Q³ α-cristobalite SiO₂(101) surface (4.9 SiOH nm⁻²), band of the O-H stretch of weakly hydrogen-bonded OH bonded to Si (the lower in wavenumber of 2 such; one mode per cell) at the reacting site before the step Hf-O-H* + AlMe3 → Hf-O-AlMe2* + CH4 (earlier: HfCl4 binds at O-H and loses Cl as HCl, then H2O replaces the grafted group's Cl with OH, releasing HCl (three times)), 1.6 nm² supercell by r2SCAN+rVV10 => mean length of the stretching bonds 0.969 Å, Cartesian force constant between the bond's two atoms (along the bond) 46.8 eV/Å², hydrogen-bond length from H to O 2.29 Å